First-principles data

When BaYZnAg3 intermetallic in Cc is calculated with DFT-PBEsol (remark: doubtful: the cell and its end members may not have kept one structure), the energy of mixing ΔE_mix (reference states: BaYZn4 and BaYAg4, both in space group Immm) is -8.323 meV atom⁻¹.